r2SCAN+rVV10 run on single Ru atom adsorbed on Ta(110) finished: closest Ta separation at the diffusion saddle point (lowest-barrier hop) = 2.36 Å, perpendicular height at the transition state for the most favourable hop, referenced to the clean surface's highest atom = 1.78 Å, Bader charge in the transition state (TS) of the easiest hop = -0.91 e, adatom spin moment magnitude (Hirshfeld) at the lowest-barrier hopping saddle point = 0.00 μB